First-principles data

InGa2Al3P6 in P31m | GGA-PBE (remark: doubtful) | mean electron mass 0.32 electron masses
Zn5S4Se in Imm2 | GGA-PBE | mean electron mass 0.15 electron masses
Al₄PAs₂Sb in R3m | AM05 | mean electron mass 0.34 electron masses
MoWO₆ in Pmn2₁ | GGA-PBE | mean electron mass 0.76 electron masses
Hf3ZrPt4Ge4 in P-43m | GGA-PBEsol | mean electron mass 1.01 electron masses
rhombohedral WS₂ | PBE+D3(BJ) | mean electron mass 0.53 electron masses
MoWTe₄ in C2/m, sheet, 1L nanosheet | LDA | mean electron mass 0.44 electron masses
NaH₄PO₅ in P2₁/m | SCAN | mean electron mass 0.51 electron masses
AlScYN₃ in P3m1 | GGA-PBEsol (remark: doubtful: the gap is so narrow that the bands may be inverted) | mean electron mass 0.27 electron masses
SnZnO₃ in C2/m | PBE+D3 | mean electron mass 0.19 electron masses
HfZrSnGeO8 in Pmmm | GGA-PBEsol | mean electron mass 0.34 electron masses
Hg₃MgGe₂Se₈ in C2 | optB88-vdW | mean electron mass 0.06 electron masses